Calculated properties

* trigonal Cs3RbK2Sb2 in P3m1, No. 156, (11-20) slab, thickness t = 6.1 Å: r²SCAN electron affinity χ 1.50 eV
* orthorhombic ordered CdSe0.4Te0.6 in Imm2, No. 44, (100) slab, thickness t = 4.5 Å: PBEsol+D3(BJ) electron affinity χ 3.42 eV
* cubic IrBiTe in P213, No. 198, (001) slab, thickness t = 13.0 Å: HSE06 electron affinity χ 4.30 eV
* orthorhombic ordered HfS0.5Se1.5 in Pmn21, No. 31, 2D sheet, layer count 2: HISS (remark: doubtful) electron affinity χ 4.89 eV
* rhombohedral MgHfAs2 in R3m, No. 160, (11-20) slab, thickness t = 7.6 Å: r2SCAN+SOC electron affinity χ 4.16 eV
* Sn4GeS5Se5, neutral sulfur monovacancy (site 2 of 5) in a sheet, 30-atom host supercell: HSEsol (remark: doubtful) electron affinity χ 5.09 eV
* rhombohedral Ga2AlBAs4 in R3m, No. 160, (11-20) slab, thickness t = 9.6 Å: r2SCAN+D4 electron affinity χ 4.30 eV
* Hf2ZrTiSe8 in P2/m, sheet, 1 layer: HISS+SOC electron affinity χ 5.04 eV